DFT results

compound & symmetry & theory & net moment [μB/atom] \\
\hline
LiAlO2 & P41212 & r²SCAN+rVV10 & 0.00 \\